First-principles data

* ZrCd (space group P4/nmm): DFT (r2SCAN) lattice parameter a 3.113 Å, cell parameter along the c axis 9.004 Å, density 7.748 g/cm³, average nearest-neighbor distance 3.089 Å, shortest interatomic distance d_min 3.064 Å [experimental value: a = 3.124, c = 8.75 Å (B11)]
* Ni₂Mn₃(101) surface (space group #123), 10.8 Å thick: PET-OMat-S (machine-learned potential) specific surface energy 2.27 J m⁻²
* ZrBi₂SrO₆ (space group #146), substitutional tin on the bismuth site (site 2 of 2), 1 out of 8: N12 ΔE_sub 0.62 eV
* NbTaCoSe₆ (space group #8): rev-vdW-DF2 E_f -0.63 eV per atom